{"formula": "180° wall between polar domains on the (213̄0) plane of wurtzite Al₀.₈₃₃B₀.₁₆₇N", "case": "array of kinks spaced 2.5 cells apart on an IDB*, wall moves as the kinks move, one random distribution of the atoms over 216 sites", "xc": "r²SCAN on r²SCAN+rVV10 geometries", "remark": "not checked against measurements; a lower form on the path isn't counted", "DW energy [mJ/m²]": 290}
{"formula": "180° wall between polar domains on the (314̄0) plane of wurtzite SiC", "case": "array of kinks spaced 3.5 cells apart on an IDB*, wall moves as the kinks move, +2% equibiaxial strain in the (0001) plane", "xc": "HSE06 on r²SCAN+rVV10 geometries", "remark": "not checked against measurements", "DW energy [mJ/m²]": 481.1, "energy barrier for domain-wall motion by one step, per unit area [mJ/m²]": 262.3}
{"formula": "180° wall between polar domains on the (101̄0) plane of wurtzite Al₀.₆₆₇Lu₀.₃₃₃N", "case": "zigzag IDB*, single disorder realization, 216 sites", "xc": "HSE06 on r²SCAN+rVV10 geometries", "remark": "not checked against measurements", "DW energy [mJ/m²]": 151, "mean barrier for sideways motion of the flat domain wall by one step [mJ/m²]": 375}
{"formula": "180° ferroelectric domain wall parallel to (110) in the polar orthorhombic (Pca2_1) phase of Hf₀.₅Zr₀.₅O₂", "case": "with the tetragonal pattern kept and the polar layers in register, cations ordered in planes that alternate along a", "xc": "HSE06 on r²SCAN+rVV10 geometries", "remark": "not checked against measurements", "DW energy [mJ/m²]": 302.8, "wall-migration barrier for the entire wall advancing one step, each O staying in its own cation tetrahedron [mJ/m²]": 52.4}
{"formula": "180° wall between polar domains on the (112̄0) plane of wurtzite Al₀.₉₁₇In₀.₀₈₃N", "case": "armchair IDB, one randomly generated alloy supercell, N = 240 sites", "xc": "LDA on r²SCAN+rVV10 geometries", "remark": "not checked against measurements", "DW energy [mJ/m²]": 300, "mean barrier for sideways motion of the flat domain wall by one step [mJ/m²]": 303}
{"formula": "the 180° domain wall on (010) in polar orthorhombic (Pca21) HfO2", "case": "with the tetragonal pattern kept and the polar layers in register, at -1% biaxial strain across the polar axis", "xc": "LDA on r²SCAN+rVV10 geometries", "remark": "not checked against measurements", "DW energy [mJ/m²]": 479.1, "wall-migration barrier for the entire wall advancing one step, each O staying in its own cation tetrahedron [mJ/m²]": 41.7}
{"formula": "180° domain wall on the (110) plane in tetragonal BaTiO₃", "case": "with a and b clamped to SrTiO3", "xc": "r2SCAN", "remark": "not checked against measurements", "DW energy [mJ/m²]": 29, "energy barrier for domain-wall motion by one step, per unit area [mJ/m²]": 93.5, "ΔP (across the wall) [μC cm⁻²]": 99.5}
{"formula": "180° wall between polar domains on the (101̄0) plane of wurtzite AgI", "case": "m-plane IDB*, +3% basal-plane biaxial strain", "xc": "r2SCAN", "remark": "not checked against measurements", "DW energy [mJ/m²]": 25.8, "energy barrier for domain-wall motion by one step, per unit area [mJ/m²]": 37.2, "ΔP (across the wall) [μC cm⁻²]": 37.0}
{"formula": "180° ferroelectric domain wall parallel to (010) in the polar orthorhombic (Pca2_1) phase of ZrO₂", "case": "with the tetragonal pattern reversed and the polar layers in register, which is locally Pbca, strained across the polar axis by -3% along a and 0% along b", "xc": "HSE06 on r²SCAN+rVV10 geometries", "remark": "not checked against measurements", "DW energy [mJ/m²]": -27.5, "wall-migration barrier for the entire wall advancing one step, each O staying in its own cation tetrahedron [mJ/m²]": 295.5}
{"formula": "the 180° domain wall on (11-20) in wurtzite Zn0.917Ca0.083O", "case": "the armchair inversion boundary, one random arrangement of 240 sites", "xc": "HSE06 on r²SCAN+rVV10 geometries", "remark": "not checked against measurements", "DW energy [mJ/m²]": 147, "mean barrier for sideways motion of the flat domain wall by one step [mJ/m²]": 114}
{"formula": "the 180° domain wall on (21-30) in wurtzite CuI", "case": "an IDB* with a kink every 2½ cells, whose step moves those kinks, at +3% biaxial strain across the polar axis", "xc": "r²SCAN+rVV10", "remark": "not checked against measurements", "DW energy [mJ/m²]": 39.5, "energy barrier for domain-wall motion by one step, per unit area [mJ/m²]": 37.6, "activationless field for motion of the whole domain wall at 0 K [MV/cm]": 22, "ΔP (across the wall) [μC cm⁻²]": 49.4}
{"formula": "180° wall between polar domains on the (112̄0) plane of wurtzite Al₀.₉₁₇Lu₀.₀₈₃N", "case": "armchair IDB, one randomly generated alloy supercell, N = 240 sites", "xc": "LDA on r²SCAN+rVV10 geometries", "remark": "not checked against measurements", "DW energy [mJ/m²]": 267, "mean barrier for sideways motion of the flat domain wall by one step [mJ/m²]": 268}
{"formula": "180° wall between polar domains on the (213̄0) plane of wurtzite Al₀.₉₁₇Y₀.₀₈₃N", "case": "array of kinks spaced 2.5 cells apart on an IDB*, wall moves as the kinks move, one random distribution of the atoms over 216 sites", "xc": "HSE06 on r²SCAN+rVV10 geometries", "remark": "not checked against measurements", "DW energy [mJ/m²]": 253}
{"formula": "the 180° domain wall on (010) in polar orthorhombic (Pca21) Zr0.75Hf0.25O2", "case": "with the tetragonal pattern kept and the polar layers in register, cations ordered with one Hf in each 12-atom cell", "xc": "HSE06 on r²SCAN+rVV10 geometries", "remark": "not checked against measurements", "DW energy [mJ/m²]": 303.8, "wall-migration barrier for the entire wall advancing one step, each O staying in its own cation tetrahedron [mJ/m²]": 26.5}
{"formula": "180° wall between polar domains on the (101̄0) plane of wurtzite Zn₀.₇₅₀Be₀.₂₅₀O", "case": "zigzag IDB*, single disorder realization, 216 sites", "xc": "PBEsol on r²SCAN+rVV10 geometries", "remark": "not checked against measurements", "DW energy [mJ/m²]": 163, "mean barrier for sideways motion of the flat domain wall by one step [mJ/m²]": 278}
{"formula": "180° wall between polar domains on the (314̄0) plane of wurtzite ZnO", "case": "array of kinks spaced 3.5 cells apart on an IDB*, wall moves as the kinks move, +3% equibiaxial strain in the (0001) plane", "xc": "LDA on r²SCAN+rVV10 geometries", "remark": "not checked against measurements", "DW energy [mJ/m²]": 165.8, "energy barrier for domain-wall motion by one step, per unit area [mJ/m²]": 43.7}
{"formula": "180° wall between polar domains on the (112̄0) plane of wurtzite Zn₀.₉₁₇Be₀.₀₈₃O", "case": "armchair IDB, one randomly generated alloy supercell, N = 240 sites", "xc": "r²SCAN on r²SCAN+rVV10 geometries", "remark": "not checked against measurements", "DW energy [mJ/m²]": 198, "mean barrier for sideways motion of the flat domain wall by one step [mJ/m²]": 135}
{"formula": "180° wall between polar domains on the (101̄0) plane of wurtzite GaN", "case": "m-plane IDB*, -3% basal-plane biaxial strain", "xc": "r²SCAN+rVV10", "remark": "not checked against measurements", "DW energy [mJ/m²]": 404.4, "energy barrier for domain-wall motion by one step, per unit area [mJ/m²]": 723.7, "activationless field for motion of the whole domain wall at 0 K [MV/cm]": 34, "ΔP (across the wall) [μC cm⁻²]": 294.6}
{"formula": "the 180° domain wall on (10-10) in wurtzite Ga0.667Y0.333N", "case": "the zigzag inversion boundary IDB*, one random arrangement of 216 sites", "xc": "PBEsol on r²SCAN+rVV10 geometries", "remark": "not checked against measurements", "DW energy [mJ/m²]": 153, "mean barrier for sideways motion of the flat domain wall by one step [mJ/m²]": 291}
{"formula": "180-degree domain wall on (112̄0) in R3c-phase Li₀.₉₀₉Na₀.₀₉₁NbO₃", "case": "the Y wall, one random arrangement of 220 sites", "xc": "LDA on r²SCAN+rVV10 geometries", "remark": "not checked against measurements", "DW energy [mJ/m²]": 114, "mean barrier for sideways motion of the flat domain wall by one step [mJ/m²]": 26}
{"formula": "the 180° domain wall on (100) in tetragonal KNbO3", "case": "at -3% biaxial strain across the polar axis", "xc": "LDA on r²SCAN+rVV10 geometries", "remark": "not checked against measurements", "DW energy [mJ/m²]": 42.4}
{"formula": "180° wall between polar domains on the (101̄0) plane of wurtzite Al₀.₅₄₆Sc₀.₄₅₄N", "case": "zigzag IDB*, single disorder realization, 216 sites", "xc": "PBEsol on r²SCAN+rVV10 geometries", "remark": "not checked against measurements", "DW energy [mJ/m²]": 163, "mean barrier for sideways motion of the flat domain wall by one step [mJ/m²]": 179}
{"formula": "180° wall between polar domains on the (112̄0) plane of wurtzite Al₀.₉₁₇Sc₀.₀₈₃N", "case": "armchair IDB, one randomly generated alloy supercell, N = 240 sites", "xc": "HSE06 on r²SCAN+rVV10 geometries", "remark": "not checked against measurements", "DW energy [mJ/m²]": 257, "mean barrier for sideways motion of the flat domain wall by one step [mJ/m²]": 277}
{"formula": "180° wall between polar domains on the (112̄0) plane of wurtzite Al₀.₈₃₃Mg₀.₀₈₃Ti₀.₀₈₃N", "case": "armchair IDB, one randomly generated alloy supercell, N = 240 sites", "xc": "r²SCAN on r²SCAN+rVV10 geometries", "remark": "not checked against measurements", "DW energy [mJ/m²]": 262, "mean barrier for sideways motion of the flat domain wall by one step [mJ/m²]": 239}